Crystal	Symmetry	Case	Method	mid-gap defect formation energy in the most favourable chemical-potential limit [eV]
copper(I) tetrathiophosphate (Cu₃PS₄)	Pmn2₁	V_Cu center	the study of a defect (r2SCAN+rVV10, against HSE06's band edges)	-0.71